| Formula | Symmetry | Case | Theory | Remark | Result |
|---|---|---|---|---|---|
| α-quartz GeO<sub>2</sub> | P3<sub>1</sub>21, #152 | migration of the Pt interstitial, path: the lowest for long-range travel along one line, charge +2 | PBEsol | a rival form or path lies close; not checked against measurements | activation volume for migration (positive when the barrier increases with pressure) 11.6 Å³; rate of change of the diffusion barrier with equibiaxial tensile strain in the (001) plane -47 meV/%; lowest (signed) strain coefficient of the migration energy among orientations, under uniaxial tension along [100] -25 meV/%; maximum strain derivative of the migration barrier over orientations, uniaxial stress along [100] (tensile strain positive) 4 meV/% |
| Si2N2O | Cmc21 | B migration by the interstitial mechanism, path: the lowest for long-range travel along one line, charge +3 | HSE06 | a rival form or path lies close; not checked against measurements | activation volume for migration (positive when the barrier increases with pressure) -2.1 Å³; rate of change of the diffusion barrier with equibiaxial tensile strain in the (001) plane -101 meV/%; strain derivative of the migration barrier for uniaxial stress along [100] (tensile strain positive) -142 meV/% |
| zinc blende ZnS | F-43m, #216 | diffusion of the Cd<sub>Zn</sub>-Vac<sub>Zn</sub> complex, path: the lowest for long-range travel, charge -2 | PBEsol | a rival form or path lies close; not checked against measurements | activation volume for migration (positive when the barrier increases with pressure) -2.9 Å³; strain derivative of the migration barrier for biaxial strain in the (001) plane (tensile positive), minimum over orientations -28 meV/%; dE_m/dε for in-plane biaxial strain, (001) plane (ε > 0 in tension, max. over orientations) 90 meV/%; lowest (signed) strain coefficient of the migration energy among orientations, under uniaxial tension along [110] -16 meV/%; maximum strain derivative of the migration barrier over orientations, uniaxial stress along [110] (tensile strain positive) 66 meV/% |
| cubic Y<sub>2</sub>O<sub>3</sub> | Ia-3, #206 | diffusion of the Cl<sub>O</sub>-Vac<sub>O</sub> complex, path: the lowest for long-range travel, charge +1 | PBEsol | a change of spin could lower the barrier; a rival form or path lies close; not checked against measurements | activation volume for migration (positive when the barrier increases with pressure) 1.8 Å³; strain derivative of the migration barrier for biaxial strain in the (001) plane (tensile positive), minimum over orientations -87 meV/%; dE_m/dε for in-plane biaxial strain, (001) plane (ε > 0 in tension, max. over orientations) 51 meV/%; lowest (signed) strain coefficient of the migration energy among orientations, under uniaxial tension along [110] -91 meV/%; maximum strain derivative of the migration barrier over orientations, uniaxial stress along [110] (tensile strain positive) 80 meV/% |
| rhombohedral LaAlO<sub>3</sub> | R-3c, #167 | migration of the As interstitial, path: the lowest for long-range travel, charge +3 | PBEsol | rough, as the host's stress is far from linear; an unconfirmed saddle; not checked against measurements | activation volume for migration (positive when the barrier increases with pressure) -0.4 Å³; rate of change of the diffusion barrier with equibiaxial tensile strain in the (001) plane 14 meV/%; lowest (signed) strain coefficient of the migration energy among orientations, under uniaxial tension along [100] -51 meV/%; maximum strain derivative of the migration barrier over orientations, uniaxial stress along [100] (tensile strain positive) 107 meV/% |
| rock salt TaC | - | diffusion of the N<sub>C</sub>-Vac<sub>C</sub> complex, path: the lowest for long-range travel | PBEsol | a rival form or path lies close; not checked against measurements | activation volume for migration (positive when the barrier increases with pressure) 5.9 Å³; strain derivative of the migration barrier for biaxial strain in the (001) plane (tensile positive), minimum over orientations -303 meV/%; dE_m/dε for in-plane biaxial strain, (001) plane (ε > 0 in tension, max. over orientations) -151 meV/%; lowest (signed) strain coefficient of the migration energy among orientations, under uniaxial tension along [100] -144 meV/%; maximum strain derivative of the migration barrier over orientations, uniaxial stress along [100] (tensile strain positive) -14 meV/% |